Crystal, Symmetry, System, Method, Remark, ΔE_sub [eV]
CaPd2NiGa4, "R-3m, no. 166", "Pt-on-Pd substitution, 1/8 substitution", vdW-DF2, doubtful: it includes the strain energy of another functional's geometry, -0.24
TaSn4Se10, "P-3m1, no. 164", "As-on-Se substitution (site 2 of 5), 1/30 substitution", r2SCAN+rVV10, -, 1.69
CrMnAs, "P4/nmm, no. 129", "Ti-on-Mn substitution, 1/8 substitution", PBEsol, doubtful, -1.30
hcp Ag, -, "Zr on a lattice site, 1/36 substitution", r2SCAN, doubtful, 0.47
SrLa5Au6, "C2/m, no. 12", "Ag-on-Au substitution (next to 6 Au, 6 La and 2 Sr), 1/18 substitution", WC, doubtful: it includes the strain energy of another functional's geometry, 0.99
Au2Sn2Sb, "Cmc21, no. 36", "Si-on-Sn substitution (next to 3 Au and 1 Sb), 1/12 substitution", LDA, doubtful: it includes the strain energy of another functional's geometry, 0.22
Si2GeSn, I212121, "Pb substituting for Si (next to 2 Ge and 2 Si), 1 in 16", LDA, doubtful: it includes the strain energy of another functional's geometry, 0.57
In4NPAs2, "Pmm2, no. 25", "Al-on-In substitution (next to 1 N), 1/16 substitution", HSE06, doubtful: it includes the strain energy of another functional's geometry, -1.10
TiVMo6, "P4/mmm, no. 123", "Nb-on-vanadium substitution, 1/4 substitution", PBEsol, -, 0.10
VRuCoSi3, R3m, "Pd substituting for Ru, 1 in 4", LDA, doubtful: it includes the strain energy of another functional's geometry, -0.06
Al2Se3, "I41md, no. 109", "In-on-Al substitution, 1/16 substitution", r2SCAN, -, 0.83
YSc3In2N6, "C2, no. 5", "C-on-N substitution (site 1 of 3), 1/18 substitution", r2SCAN+D3(BJ), doubtful: it includes the strain energy of another functional's geometry, 3.84
Ca2Al2Se5, P-3m1, "Ge substituting for Al, 1 in 8", PET-OMat-S+D3(BJ) (machine-learned potential), -, 1.72
beta-LaYbS3, -, "Ba-on-La substitution, 1/6 substitution", r2SCAN+D3(BJ)-ATM, -, 2.39
ScGa3Al3N7, "Cm, no. 8", "P-on-N substitution (site 3 of 7), 1/21 substitution", HSE06, -, 2.89
ordered Zr0.5Ti0.5SnS4, "P2/m, no. 10", "Te-on-S substitution (next to 2 Sn and 1 Zr), 1/16 substitution", SOGGA11, doubtful: it includes the strain energy of another functional's geometry, 0.50